Calculated properties

At the r2SCAN level, the (101) surface of RhIrGe2 (Pmn21) (slab: large) (remark: relaxed again to an a axis 8% longer than its try's) shows a ΔE_H* (r2SCAN) of -0.55 eV.
According to r2SCAN+U, monoclinic Ti₅O₆ (Cc, no. 9) (remark: the magnetic order is undecided) has a maximum local moment m_max of 1.03 Bohr magnetons and a magnetisation μ0M of 0.20 T.
According to r2SCAN, orthorhombic Sc₃Hf₂Sn₃ (Cmcm, no. 63) has a bulk elastic modulus of 95 GPa.
According to r2SCAN+rVV10, a rhombohedral thorium(IV) nitride(011̄5) slab (R3̄m, no. 166) (atoms: as cut) has an ionization energy (IE) calculated with a semilocal XC functional of 4.36 eV and an electron affinity χ from a semilocal functional of 2.62 eV.
According to G0W0 with the Wannier-Mott model (from r2SCAN), GeSiS3 (P21/c) (remark: with the binding by the Wannier-Mott model) has a calculated optical bandgap at the G0W0/BSE level of 3.17 eV and a lowest direct exciton energy (G0W0+BSE) of 3.19 eV.
According to r2SCAN+D4, W2Sb2O11 (R32) has a calculated energy gap of 3.65 eV.
According to LDA, trigonal Ti₄Ta₃Hg₂B₁₂ (P3̄m1, no. 164) has a volume of 9.9 Å3/atom.
At the r2SCAN+rVV10 level, orthorhombic LiZnSnSbO₆ (Pnn2, no. 34) shows a total magnetic moment per atom of 0.00 μ_B/atom.
At the PBEsol level, a trigonal Au₂Al₃Pb(0001) slab (P3̄m1, no. 164) shows an electron work function of 3.88 eV.
According to r2SCAN, hexagonal Li₃Ba₄CuAs₄ (P6₃/mmc, no. 194) has a mass per unit volume of 4.84 g/cm^3, an energy relative to competing phases of 14 meV atom⁻¹ and an atomisation energy per atom of 3.45 eV atom⁻¹.
According to PBEsol, an orthorhombic Zr₆CuAu₂(001) slab (Fmmm, no. 69) has an electron work function of 4.50 eV.
At the r2SCAN level, orthorhombic ZrW₂B₃ (Cmcm, no. 63) shows a formation energy per atom of -0.53 eV atom⁻¹.
According to r2SCAN+rVV10, cubic Rh₈CdZn₇Sb₈ (Fm3̄m, no. 225) has a mass per unit volume of 8.77 g/cm^3, an energy relative to competing phases of 68 meV atom⁻¹, an atomisation energy per atom of 3.81 eV atom⁻¹ and a Fermi-level density of states of 0.54 per eV per atom.
According to PBEsol, hexagonal Zr₁₀Ir₃Bi₃O₂ (P6̄2m, no. 189) has a shear modulus G of 44 GPa and an elastic modulus (E) of 120 GPa.
According to r2SCAN, the (010) surface of TlCaPb2SnV3O12 (P-1) has a γ_surf of 0.32 J/m².
According to r2SCAN+rVV10, monoclinic CaSc₇In₈HTe₁₆ (Cm, no. 8) (spin-unpolarized) has a formation energy per atom of -0.94 eV atom⁻¹.
At the r2SCAN level, trigonal HfTi₂C₃ (P3̄m1, no. 164) shows a total magnetic moment per atom of 0.00 μ_B/atom.
According to HSE06, on the structure from r2SCAN, monoclinic Gd₂MgHfO₆ (P2₁/m, no. 11) has a clamped-ion dielectric permittivity ε(∞) of 3.99.
At the r2SCAN+rVV10 level, a monoclinic Rb₅Ce₂GdS₈(201̄) slab (C2/m, no. 12) shows a γ_surf of 0.44 J/m².
In the lab, Zn2VO4 (Fd-3m) shows a density of 5.2 g/cm³. According to r2SCAN+U, Zn2VO4 (Imma) has a mass per unit volume of 5.52 g/cm^3 and an energy relative to competing phases of 20 meV atom⁻¹.
At the r2SCAN+rVV10 level, LiIn2AlSb2Te2 (P-4m2) shows a mass per unit volume of 4.92 g/cm^3 and an atomisation energy per atom of 3.13 eV atom⁻¹.
According to r2SCAN, a trigonal TaW₂(213̄0) slab (P3̄m1, no. 164) has a γ_surf of 3.50 J/m².
According to r2SCAN+rVV10, the (10-11) surface of AgSb2Se6 (P-31m) has an electron work function of 5.31 eV.
At the r2SCAN+U ΔSCF, scaled to measurement level, monoclinic Ca₄H₅(NH)(NH₂) (Cm, no. 8) (site: Ca3) shows an estimated lowest 4f→5d absorption energy of Ce³⁺ of 1.98 eV.
According to rev-vdW-DF2, La6(NH2)2As5 (C2/m) has a mass per unit volume of 5.45 g/cm^3, an energy relative to competing phases of 60 meV atom⁻¹ and a Fermi-level density of states of 0.25 per eV per atom.
As measured, Nb5Si3 (I4/mcm) has a Young's modulus of 330 GPa. At the r2SCAN level, Nb5Si3 (I4/mcm) shows a shear modulus G of 113 GPa and an elastic modulus (E) of 285 GPa.
According to HSE06, hexagonal MgWN₂ (P6̄m2, no. 187) has a calculated energy gap of 1.08 eV.
At the HSE06+D3 level, orthorhombic Cu₃SbSe₃ (Pnma, no. 62) shows a total magnetic moment per atom of 0.00 μ_B/atom.
According to rev-vdW-DF2, Y2CI2 (P-3c1) has a total magnetic moment per atom of 0.00 μ_B/atom.
According to r2SCAN, orthorhombic Zr₅In₇Ga₅Sn₃ (Cccm, no. 66) has a volume of 20.6 Å3/atom.
At the RPBE level, trigonal Ba₁₃Au₁₄Bi₁₄ (P3̄, no. 147) (compare: mixture) shows a RPBE equilibrium volume of 36.21 Å3/atom and a ΔEf (RPBE) of -0.764 eV atom⁻¹.
At the r2SCAN level, monoclinic W₂Re (C2/m, no. 12) shows a bulk elastic modulus of 336 GPa.